Simulation summary

Task: estimate the B3LYP-D4/C-PCM result for the first TS in the Si-O bond-breaking reaction of OH⁻(aq) with the SiO2 model cluster Si(OSiH3)(OH)2-OSiH3 (1 further explicit water, etchant at 1 mol/L, associative path; at this point: Si-O forms and H transfer).
Answer: Si–O distance to the leaving group 1.675 angstrom, magnitude of the imaginary wavenumber 211 cm^-1, interatomic distance r(Si-O) for the developing bond 2.368 angstrom and angle θ between the incipient bond and the bond to the leaving group (LG) 174 degrees

Task: estimate the B3LYP-D4/C-PCM result for the intermediate in the aqueous cleavage of the Si-O bond of Si(OSiH3)2(O⁻)-OSiH3 (a cluster model of SiO2 in an alkali) by HF2⁻ (3 further explicit waters, etchant at 1 mol/L, associative path; at this point: adduct) (remark: continuum solvation is poor at so high a charge).
Answer: Si–O distance to the leaving group 1.678 angstrom, new Si–F bond length 1.750 angstrom and ∠(new ligand–central atom–leaving group) 88 degrees

Q: What does B3LYP-D4/C-PCM give for the first intermediate on the H3O⁺ acid-hydrolysis route for aqueous cleavage of the Si–O bond of Si(OSiH3)(OH)2–OSiH3 (cluster model of SiO2) (6 further explicit waters, etchant at 1 mol/L, associative path; at this point: adduct)?
A: The Si–O distance to the leaving group is 1.728 angstrom.

Q: What does B3LYP-D4/C-PCM give for the first transition state in the aqueous cleavage of the Si-O bond of Si(NH2)(OH)2-OSiH3 (a cluster model of silicon oxynitride) by HF with HCl (3 further explicit waters, etchant at 1 mol/L, its parts already together, associative path; at this point: Si-F forms)?
A: The Si–O distance to the leaving group is 1.612 angstrom, the magnitude of the imaginary wavenumber is 174 cm^-1, the interatomic distance r(Si-F) for the developing bond is 2.407 angstrom and the angle θ between the incipient bond and the bond to the leaving group (LG) is 82 degrees.

Q: What does B3LYP-D4/C-PCM give for the first intermediate in the aqueous cleavage of the Si-O bond of Si(OH)3-OH by H3PO4 (6 further explicit waters, etchant at 1 mol/L, associative path; at this point: adduct)?
A: The Si–O distance to the leaving group is 1.691 angstrom.

Task: estimate the B3LYP-D4/C-PCM result for the second intermediate in the aqueous cleavage of the Si-O bond of Si(OH)F2-OSi(OH)3 (a cluster model of SiO2) by F⁻ with NH4⁺ (3 further explicit waters, etchant at 1 mol/L, its parts already together, associative path; at this point: adduct).
Answer: Si–O distance to the leaving group 1.720 angstrom

Q: What does B3LYP-D4/C-PCM give for the third intermediate in the aqueous cleavage of the Si-O bond of Si(OH)F2-OSi(OH)3 (a cluster model of SiO2) by two HF (3 further explicit waters, etchant at 1 mol/L, its parts already together, associative path; at this point: adduct)?
A: The Si–O distance to the leaving group is 1.711 angstrom.

Q: What does B3LYP-D4/C-PCM give for the first transition state in the aqueous cleavage of the Si-O bond of Si(OH)2F-OH by two HF (3 further explicit waters, etchant at 1 mol/L, its parts already together, associative path; at this point: Si-F forms and 4 H transfers)?
A: The Si–O distance to the leaving group is 1.646 angstrom, the magnitude of the imaginary wavenumber is 229 cm^-1, the interatomic distance r(Si-F) for the developing bond is 2.181 angstrom and the angle θ between the incipient bond and the bond to the leaving group (LG) is 82 degrees.